Simulation summary

* YPd2B in P6222: DFT-r2SCAN density 8.02 g/cm³, energy above competing phases 64 meV/atom, cohesive energy 5.38 eV/atom, states at Fermi level 0.21 per eV per atom
* perovskite CaNbO3: DFT-PBEsol energy of formation -2.9 eV per atom
* YFe2Ge2(102) in I4/mmm, tetragonal: DFT-r2SCAN work function 3.8 eV
* Zr3Te4 in Cmmm, orthorhombic: the RPA on formation and cohesion (on r2SCAN's orbitals) (remark: from hcp Zr) formation energy by the RPA -0.92 eV per atom